DFT results

According to rVV10, a P_Se center (site 3 of 4) in ordered InTe0.375Se0.5S0.125 (P3m1, No. 156) (1 of 12 replaced) (remark: doubtful: the moment doesn't fit the electron count, so bands are partly filled on this k-mesh) has a net spin moment of the cell of 0.550 μB and a largest spin moment on one atom of 0.091 μB. At the r2SCAN+D3(BJ) level, a Ta_V center in H2VO3 (C2/c, No. 15) (doped with 12.5% tantalum) shows a net spin moment of the cell of 8 μB and a largest spin moment on one atom of 1.044 μB. At the r2SCAN+D3(BJ)-ATM level, Cd substituting for Al in CaAl2B2O7 (R32) (1 in 8) shows a net spin moment of the cell of 1 μB and a largest spin moment on one atom of 0.495 μB. At the PBEsol level, a Ga_Sn center in SnCaO3 (R-3, No. 148) (doped with 12.5% gallium) shows a net spin moment of the cell of 1 μB and a largest spin moment on one atom of 0.110 μB. According to r²SCAN, a neutral Se_Pb center (site 3 of 4) in SnPb4Se4Te (Cm, No. 8) (30-atom host supercell) has a net spin moment of the cell of 2 μB and a largest spin moment on one atom of 0.578 μB. According to WC, a neutral V_In center (site 1 of 2) in Al3GaIn2Sb6 (P3m1, No. 156) (36-atom host supercell) (remark: doubtful: the moment doesn't fit the electron count, so bands are partly filled on this k-mesh) has a net spin moment of the cell of 0.621 μB and a largest spin moment on one atom of 0.174 μB. According to r²SCAN, an Al_Si center in Sn2HfSiO8 (I-4m2, No. 119) (1 of 4 replaced) has a net spin moment of the cell of 1 μB and a largest spin moment on one atom of 0.159 μB. According to PBEsol, a Co_Si center in Mg2SiO4 (P-3m1, No. 164) (1 of 6 replaced) has a net spin moment of the cell of 5 μB and a largest spin moment on one atom of 2.893 μB. According to r²SCAN, Zr substituting for Y in YInGeS4 (P21) (1 in 4) has a net spin moment of the cell of 1 μB and a largest spin moment on one atom of 0.494 μB. At the AM05 level, a Li_Pt center in PtK3H5 (P4/mbm, No. 127) (1 of 4 replaced) shows a net spin moment of the cell of 1 μB and a largest spin moment on one atom of 0.227 μB. At the BEEF-vdW level, a neutral V_Cr center in Cr2SrK2O8 (R-3m, No. 166) (26-atom host supercell) (remark: doubtful: the cell's symmetry or starting geometry may have kept it from a lower structure) shows a net spin moment of the cell of 6 μB and a largest spin moment on one atom of 1.318 μB. According to PBEsol, a Ge_As center in Zn3AsCl3 (Pm, No. 6) (1 of 4 replaced) (remark: doubtful) has a net spin moment of the cell of 0.333 μB and a largest spin moment on one atom of 0.055 μB. According to v2-sregTM, a C_N center in ThNAt (P4/nmm, No. 129) (1 of 8 replaced) has a net spin moment of the cell of 1.014 μB and a largest spin moment on one atom of 0.270 μB. At the r2SCAN+D3(BJ) level, a Zn_Ga center in a sheet of GaBNP (1 of 8 replaced) (remark: doubtful: the moment doesn't fit the electron count, so bands are partly filled on this k-mesh) shows a net spin moment of the cell of 0.778 μB and a largest spin moment on one atom of 0.126 μB. According to r²SCAN, a Be_Si center (site 1 of 2) in FeSi2 (Cmce, No. 64) (doped with 6.25% beryllium) has a net spin moment of the cell of 2 μB and a largest spin moment on one atom of 1.267 μB. According to HISS, a neutral Mn vacancy in TiMnO4 (Cccm) (36-atom cell) (remark: doubtful: a reported test of magnetic order or of stability may not show what is said of it) has a net spin moment of the cell of 11 μB. At the HSE06 level, a neutral In_i center in TiMnInS3 (Cmcm, No. 63) (36-atom host supercell) (remark: not the ground state; doubtful: the cells may be in different spin or electronic states, so their differences needn't come from the stated change) shows a net spin moment of the cell of 12.97 μB. According to DD-r2SCANH, a Cd_Lu center in zircon-type VLuO4 (1 of 8 replaced) has a net spin moment of the cell of 1 μB and a largest spin moment on one atom of 0.091 μB. At the r2SCAN+rVV10 level, a Ni_Al center (site 1 of 2) in Al4SrO7 (C2/c, No. 15) (1 of 8 replaced) shows a net spin moment of the cell of 3 μB and a largest spin moment on one atom of 1.968 μB. At the PBEsol level, a neutral In vacancy (next to 4 P) in In4P3As (P-4m2) (32-atom cell) (remark: doubtful) shows a net spin moment of the cell of 0.153 μB and a largest spin moment on one atom of 0.011 μB. According to LDA, a N_O center (site 1 of 3) in Y3O4Cl (Cmcm, No. 63) (1 of 16 replaced) has a net spin moment of the cell of 1 μB and a largest spin moment on one atom of 0.910 μB. According to r²SCAN, a Zr_In center in chalcopyrite InCuTe2 (1 of 10 replaced) has a net spin moment of the cell of 1 μB and a largest spin moment on one atom of 0.597 μB. According to PBEsol, a H_O center (site 1 of 5) in ScBaNaSi2O7 (P21/m, No. 11) (1 of 14 replaced) has a net spin moment of the cell of 1 μB and a largest spin moment on one atom of 0.095 μB. At the LDA level, a neutral Cl_Cu center (4-fold site) in CuRbCl3 (I4/mmm, No. 139) (30-atom host supercell) shows a net spin moment of the cell of 0.000 μB and a largest spin moment on one atom of 0.000 μB.